{"compound": "MgZnCdHgTe4", "space_group": "I-4, No. 82", "method": "r2SCAN", "GH [GPa]": 16.13, "E_VRH [GPa]": 42.87, "elastic stiffness constant C11 [GPa]": 54.69, "elastic stiffness constant C12 [GPa]": 35.18, "elastic stiffness constant C13 [GPa]": 35.07, "elastic stiffness constant C33 [GPa]": 55.40}
{"compound": "CsRbLa2O4", "space_group": "P-6m2, No. 187", "method": "SevenNet-l3i5 (machine-learned potential)", "GH [GPa]": 27.09, "E_VRH [GPa]": 71.09, "elastic stiffness constant C11 [GPa]": 136.8, "elastic stiffness constant C12 [GPa]": 54.67, "elastic stiffness constant C13 [GPa]": 26.28, "elastic stiffness constant C33 [GPa]": 96.11}
{"compound": "CaYSe2", "space_group": "P4/mmm", "method": "MACE-MPA-0 (machine-learned potential)", "GH [GPa]": 38.85, "E_VRH [GPa]": 96.39, "elastic stiffness constant C11 [GPa]": 109.1, "elastic stiffness constant C12 [GPa]": 57.01, "elastic stiffness constant C13 [GPa]": 20.40, "elastic stiffness constant C33 [GPa]": 143.2}
{"compound": "Zn5In2Te4Se4", "space_group": "C2", "method": "PET-OMAD-S+D3(BJ) (machine-learned potential)", "GH [GPa]": 21.45, "E_VRH [GPa]": 55.87, "maximum zone-centre vibrational frequency of the computational cell [cm^-1]": 241.9, "alloy formation enthalpy from the I-4m2 parent compounds Zn5In2Se8 and Zn5In2Te8 [meV per atom]": 15.19, "Hill-averaged Poisson ratio": 0.302, "longitudinal sound velocity vl (polycrystalline) [km/s]": 3.596}
{"compound": "Nb8Al", "space_group": "Fmmm, No. 69", "method": "GFN1-xTB (tight binding)", "GH [GPa]": 42.09, "E_VRH [GPa]": 112.1, "Hill-averaged Poisson ratio": 0.331}
{"compound": "ZrCu2Ga", "space_group": "P63/mmc", "method": "PET-OMat-S (machine-learned potential)", "GH [GPa]": 53.04, "E_VRH [GPa]": 139.0, "elastic stiffness constant C11 [GPa]": 190.0, "elastic stiffness constant C12 [GPa]": 97.58, "elastic stiffness constant C13 [GPa]": 82.84, "elastic stiffness constant C33 [GPa]": 190.5}
{"compound": "mercury(II) sulfide (HgS)", "space_group": "Cmc21, No. 36", "expt.": "HgS (cinnabar, P3121): longitudinal speed of sound = 2.4 km/s, transverse speed of sound = 1.27 km/s; HgS (phase not stated): Debye temperature = 152 K (calorimetric, extrapolated to 0 K)", "method": "Stillinger-Weber (force field)", "GH [GPa]": 24.23, "E_VRH [GPa]": 65.04, "Hill-averaged Poisson ratio": 0.342, "longitudinal sound velocity vl (polycrystalline) [km/s]": 3.623, "transverse sound velocity vt of the polycrystalline aggregate [km/s]": 1.775, "elastic Debye temperature θD [K]": 202.7}
{"compound": "LiO", "space_group": "P-6m2", "method": "PBEsol", "GH [GPa]": 35.11, "E_VRH [GPa]": 91.40, "elastic stiffness constant C11 [GPa]": 167.2, "elastic stiffness constant C12 [GPa]": 65.50, "elastic stiffness constant C13 [GPa]": -5.73, "elastic stiffness constant C33 [GPa]": 248.5}
{"compound": "Cs2Al2P2S", "space_group": "C2/m, No. 12", "method": "SevenNet-l3i5 (machine-learned potential)", "GH [GPa]": 13.16, "E_VRH [GPa]": 33.40, "Hill-averaged Poisson ratio": 0.269, "longitudinal sound velocity vl (polycrystalline) [km/s]": 3.517, "transverse sound velocity vt of the polycrystalline aggregate [km/s]": 1.976, "elastic Debye temperature θD [K]": 212.7}
{"compound": "Cd3ZnSTe3", "space_group": "Amm2, No. 38", "method": "PBEsol", "GH [GPa]": 14.85, "E_VRH [GPa]": 40.14, "Hill-averaged Poisson ratio": 0.352, "longitudinal sound velocity vl (polycrystalline) [km/s]": 3.393, "transverse sound velocity vt of the polycrystalline aggregate [km/s]": 1.623, "elastic Debye temperature θD [K]": 174.7}
{"compound": "K4AuBr2Cl", "space_group": "P2/m", "method": "PET-OMAD-S (machine-learned potential)", "GH [GPa]": 7.45, "E_VRH [GPa]": 18.84, "maximum zone-centre vibrational frequency of the computational cell [cm^-1]": 144.9, "Hill-averaged Poisson ratio": 0.264, "longitudinal sound velocity vl (polycrystalline) [km/s]": 2.650, "transverse sound velocity vt of the polycrystalline aggregate [km/s]": 1.500}
{"compound": "Cu4P4As3N5", "space_group": "P1, No. 1", "method": "PET-MAD-S 1.6 (machine-learned potential)", "GH [GPa]": 50.13, "E_VRH [GPa]": 128.8, "maximum zone-centre vibrational frequency of the computational cell [cm^-1]": 1113, "Hill-averaged Poisson ratio": 0.285, "longitudinal sound velocity vl (polycrystalline) [km/s]": 5.735, "transverse sound velocity vt of the polycrystalline aggregate [km/s]": 3.144}
{"compound": "Li2CdSiTeSe3", "space_group": "Cm, No. 8", "method": "PET-OMAD-S (machine-learned potential)", "GH [GPa]": 13.54, "E_VRH [GPa]": 35.97, "maximum zone-centre vibrational frequency of the computational cell [cm^-1]": 423.7, "alloy formation enthalpy from the I-42m parent compounds Li2CdSiSe4 and Li2CdSiTe4 [meV per atom]": 5.256, "Hill-averaged Poisson ratio": 0.328, "longitudinal sound velocity vl (polycrystalline) [km/s]": 3.491}
{"compound": "PdSnS", "space_group": "Pca21", "method": "r2SCAN", "GH [GPa]": 50.65, "E_VRH [GPa]": 130.8, "Hill-averaged Poisson ratio": 0.291, "longitudinal sound velocity vl (polycrystalline) [km/s]": 4.866, "transverse sound velocity vt of the polycrystalline aggregate [km/s]": 2.642}
{"compound": "YSc2N3", "space_group": "Pmmn, No. 59", "method": "PBEsol", "GH [GPa]": 146.2, "E_VRH [GPa]": 350.8, "Hill-averaged Poisson ratio": 0.200, "longitudinal sound velocity vl (polycrystalline) [km/s]": 8.825, "transverse sound velocity vt of the polycrystalline aggregate [km/s]": 5.404, "elastic Debye temperature θD [K]": 771.3}
{"compound": "Zr3Ni4Ge4", "space_group": "Immm, No. 71", "method": "MACE-MPA-0 (machine-learned potential)", "GH [GPa]": 88.23, "E_VRH [GPa]": 223.5, "Hill-averaged Poisson ratio": 0.266, "longitudinal sound velocity vl (polycrystalline) [km/s]": 5.925, "transverse sound velocity vt of the polycrystalline aggregate [km/s]": 3.344, "elastic Debye temperature θD [K]": 446.2}
{"compound": "Pt6NiZn2", "space_group": "Fmmm", "method": "PET-OMat-S (machine-learned potential)", "GH [GPa]": 66.87, "E_VRH [GPa]": 180.9, "Hill-averaged Poisson ratio": 0.352, "longitudinal sound velocity vl (polycrystalline) [km/s]": 4.136, "transverse sound velocity vt of the polycrystalline aggregate [km/s]": 1.975, "elastic Debye temperature θD [K]": 270.3}
{"compound": "RhPt2Ga2", "space_group": "P-3m1, No. 164", "method": "PET-OMat-S (machine-learned potential)", "GH [GPa]": 53.97, "E_VRH [GPa]": 145.9, "elastic stiffness constant C11 [GPa]": 242.5, "elastic stiffness constant C12 [GPa]": 124.8, "elastic stiffness constant C13 [GPa]": 124.6, "elastic stiffness constant C33 [GPa]": 239.1}
{"compound": "InGaBP3", "space_group": "Cm, No. 8", "method": "PET-OMAD-S+D3(BJ) (machine-learned potential)", "GH [GPa]": 50.92, "E_VRH [GPa]": 130.1, "Hill-averaged Poisson ratio": 0.278, "empirical Vickers hardness estimate [GPa]": 7.689, "longitudinal sound velocity vl (polycrystalline) [km/s]": 6.067, "transverse sound velocity vt of the polycrystalline aggregate [km/s]": 3.365}
{"compound": "FePt4Ni3", "space_group": "I4/mmm, No. 139", "method": "PET-OMat-S (machine-learned potential)", "GH [GPa]": 90.29, "E_VRH [GPa]": 216.9, "elastic stiffness constant C11 [GPa]": 208.7, "elastic stiffness constant C12 [GPa]": 76.65, "elastic stiffness constant C13 [GPa]": 80.85, "elastic stiffness constant C33 [GPa]": 195.7}
{"compound": "In2Ga2BAs5", "space_group": "R3m", "method": "PET-MAD-S 1.6 (machine-learned potential)", "GH [GPa]": 34.34, "E_VRH [GPa]": 87.54, "elastic stiffness constant C11 [GPa]": 104.8, "elastic stiffness constant C12 [GPa]": 42.12, "elastic stiffness constant C13 [GPa]": 36.02, "elastic stiffness constant C33 [GPa]": 148.9}
{"compound": "YScSb2", "space_group": "P-3m1, No. 164", "method": "MACE-MPA-0 (machine-learned potential)", "GH [GPa]": 34.34, "E_VRH [GPa]": 85.35, "elastic stiffness constant C11 [GPa]": 86.95, "elastic stiffness constant C12 [GPa]": 26.12, "elastic stiffness constant C13 [GPa]": 42.97, "elastic stiffness constant C33 [GPa]": 109.3}
{"compound": "Ir4Co2Ru3", "space_group": "Immm", "method": "PET-OMat-S (machine-learned potential)", "GH [GPa]": 188.6, "E_VRH [GPa]": 458.8, "maximum zone-centre vibrational frequency of the computational cell [cm^-1]": 223.4, "alloy formation enthalpy from the I4/mmm parent compounds Ir4Co5 and Ir4Ru5 [meV per atom]": 25.60, "Hill-averaged Poisson ratio": 0.216, "longitudinal sound velocity vl (polycrystalline) [km/s]": 5.645}
{"compound": "Co2PdNi", "space_group": "P-6m2, No. 187", "method": "EAM (force field)", "GH [GPa]": 54.71, "E_VRH [GPa]": 147.6, "elastic stiffness constant C11 [GPa]": 247.1, "elastic stiffness constant C12 [GPa]": 145.0, "elastic stiffness constant C13 [GPa]": 105.9, "elastic stiffness constant C33 [GPa]": 261.0}
{"compound": "CoPtZn2", "space_group": "Fm-3m", "method": "PET-OMat-S (machine-learned potential)", "GH [GPa]": 52.51, "E_VRH [GPa]": 142.5, "elastic stiffness constant C11 [GPa]": 195.5, "elastic stiffness constant C12 [GPa]": 151.4, "elastic stiffness constant C44 [GPa]": 92.59, "Hill-averaged Poisson ratio": 0.357}
{"compound": "Na2Ba6PN", "space_group": "P-3m1, No. 164", "method": "PET-OMat-S (machine-learned potential)", "GH [GPa]": 3.27, "E_VRH [GPa]": 8.73, "maximum zone-centre vibrational frequency of the computational cell [cm^-1]": 293.1, "alloy formation enthalpy from the P63/mmc parent compounds NaBa3N and NaBa3P [meV per atom]": 22.58, "Hill-averaged Poisson ratio": 0.336}
{"compound": "VGeO4", "space_group": "I41md, No. 109", "method": "CHGNet 0.3.0 (machine-learned potential)", "GH [GPa]": 75.04, "E_VRH [GPa]": 197.9, "elastic stiffness constant C11 [GPa]": 331.3, "elastic stiffness constant C12 [GPa]": 37.39, "elastic stiffness constant C13 [GPa]": 149.4, "elastic stiffness constant C33 [GPa]": 331.8}
{"compound": "Ti2MoGe2Si4", "space_group": "C222", "method": "PET-OMat-S (machine-learned potential)", "GH [GPa]": 107.2, "E_VRH [GPa]": 259.6, "Hill-averaged Poisson ratio": 0.211, "longitudinal sound velocity vl (polycrystalline) [km/s]": 7.163, "transverse sound velocity vt of the polycrystalline aggregate [km/s]": 4.337, "elastic Debye temperature θD [K]": 584.7}
{"compound": "Ta3Pd2", "space_group": "I4/mmm, No. 139", "method": "PET-MAD-S 1.6 (machine-learned potential)", "GH [GPa]": 47.96, "E_VRH [GPa]": 132.0, "elastic stiffness constant C11 [GPa]": 203.6, "elastic stiffness constant C12 [GPa]": 189.5, "elastic stiffness constant C13 [GPa]": 143.4, "elastic stiffness constant C33 [GPa]": 237.3}
{"compound": "Hf3SnO8", "space_group": "P-43m, No. 215", "method": "MACE-MPA-0 (machine-learned potential)", "GH [GPa]": 43.67, "E_VRH [GPa]": 123.0, "elastic stiffness constant C11 [GPa]": 362.2, "elastic stiffness constant C12 [GPa]": 154.5, "elastic stiffness constant C44 [GPa]": 22.25, "Hill-averaged Poisson ratio": 0.408}
{"compound": "Al4PAs2Sb", "space_group": "I-4, No. 82", "method": "PET-OMat-S (machine-learned potential)", "GH [GPa]": 36.97, "E_VRH [GPa]": 93.13, "elastic stiffness constant C11 [GPa]": 98.62, "elastic stiffness constant C12 [GPa]": 47.64, "elastic stiffness constant C13 [GPa]": 47.83, "elastic stiffness constant C33 [GPa]": 97.60}
{"compound": "InSbSTe2", "space_group": "Pm", "method": "rVV10", "GH [GPa]": 10.29, "E_VRH [GPa]": 28.03, "Hill-averaged Poisson ratio": 0.362}